Computed values

calcium iron platinum silicide (CaFePtSi2) in I-4m2 by SevenNet-l3i5 (machine-learned potential) -> C44 52.96 GPa, Poisson's ratio from the Hill-averaged bulk and shear moduli 0.318, aggregate compressional wave velocity VP 5.026 km/s, aggregate shear-wave velocity VS 2.598 km/s, elastic-constant Debye temperature TD 340.8 K
In4NP3 in P3m1 by PET-OMat-S (machine-learned potential) -> C44 26.54 GPa, Poisson's ratio from the Hill-averaged bulk and shear moduli 0.296, estimated Vickers hardness (empirical correlation) 4.647 GPa, aggregate compressional wave velocity VP 4.635 km/s, aggregate shear-wave velocity VS 2.493 km/s, elastic-constant Debye temperature TD 288.4 K
La-Gd-Ni-Ga compound LaGdNi4Ga2 in P-6m2 by PET-OMat-S (machine-learned potential) -> C44 22.34 GPa, Poisson's ratio from the Hill-averaged bulk and shear moduli 0.316, aggregate compressional wave velocity VP 3.978 km/s, aggregate shear-wave velocity VS 2.063 km/s, elastic-constant Debye temperature TD 264.1 K
Pb2CdSnS4 in R3m by PET-MAD-S 1.6 (machine-learned potential) -> C44 29.33 GPa, Poisson's ratio from the Hill-averaged bulk and shear moduli 0.340, aggregate compressional wave velocity VP 3.675 km/s, aggregate shear-wave velocity VS 1.808 km/s, elastic-constant Debye temperature TD 208.0 K